Calculated properties

monoclinic RhCo (space group P2/m), (001) face, t_film = 18.9 Å
functional: r²SCAN
remark: doubtful
work function: 4.98 eV

orthorhombic Hf5ZrRu6 (space group Cmmm), (010) face, t_film = 13.6 Å
functional: optB88-vdW
work function: 4.65 eV

tetragonal Mg8La (space group I4/mmm), (110) face, t_film = 6.8 Å
functional: HSE
work function: 3.39 eV

YbAuSb, (10-10)-cut slab, thickness ≈ 8 Å, Pd substituted for the outermost Au
functional: HSE
work function: 4.82 eV

MoPt6Ni5, (001)-cut slab, approximately 11 Å in thickness, {110}-oriented in the parent tetragonal frame, cobalt in place of the outermost nickel
functional: r²SCAN
work function: 4.95 eV

cubic Te (space group Pm-3m), (001) face, t_film = 9.5 Å
functional: r²SCAN
remark: doubtful
work function: 4.47 eV
experimental value: Te (P3121): work function = 4.7 eV (contact potential)

La2Fe2Al2C (space group C2/m), (010) surface, 4.2 Å film
functional: LDA
work function: 3.44 eV

monoclinic Sr3In4Ge2 (space group C2/m), (110) face, t_film = 8.6 Å
functional: r²SCAN
work function: 3.44 eV

tetragonal FeCo3 (space group I4/mmm), (100) face, t_film = 5.2 Å
functional: r²SCAN
work function: 4.41 eV

tetragonal Y4RuCu3 (space group P4/mmm), (110) face, t_film = 4.8 Å
functional: r²SCAN
work function: 3.19 eV

cubic YZrZn2 (space group Fm-3m), (110) face, t_film = 4.8 Å
functional: BEEF-vdW
work function: 3.20 eV

cubic IrCo2Ga (space group F-43m), (110) face, t_film = 6.2 Å
functional: HSE
work function: 4.65 eV

B2 TiRu (space group Pm-3m), (110) surface, 10.8 Å film
functional: BLYP
work function: 4.12 eV

Zr2Sn (space group Pnma), (100) surface, 11.8 Å film
functional: r²SCAN+SOC
work function: 3.59 eV

trigonal Mg3IrCu2 (space group P-3m1), (10-10) face, t_film = 3.8 Å
functional: LDA
work function: 3.26 eV

alpha-CV2, (110) face, t_film = 7.1 Å
functional: HSEsol
work function: 2.91 eV

NaRhSe2 (space group R-3m), (11-20) surface, 3.8 Å film
functional: GGA-PBEsol
remark: doubtful
work function: 4.19 eV

triclinic ordered Sr0.7Ca0.3 (space group P-1), (001) face, t_film = 10.2 Å
functional: r²SCAN
work function: 2.72 eV

PtNi2, (001) film, about 11 Å thick, with Cu for the outermost Ni
functional: r²SCAN
work function: 5.10 eV

orthorhombic TaNi2Te2 (space group Pnma), atomically thin sheet, number of layers: 1
functional: HSE12s
remark: doubtful
work function: 4.59 eV

tetragonal ScGeTe (space group P4/nmm), (100) face, t_film = 13.4 Å
functional: GGA-PBEsol
work function: 4.37 eV

Au2Ga5 (space group C2/c), (001) surface, 9.8 Å film
functional: r²SCAN
work function: 4.28 eV

tetragonal IrRh2Pt (space group P4/mmm), (110) face, t_film = 5.7 Å
functional: TM
work function: 5.26 eV

trigonal KCrOsO6 (space group P312), (11-20) face, t_film = 10.2 Å
functional: LDA
remark: not the ground state; doubtful
work function: 5.59 eV